At the r²SCAN+D3(BJ) level, AsSe in P21/c, #14 (+1% uniaxial strain along [010]) shows a longest As–neighbour distance in the first coordination sphere of 2.588 Å.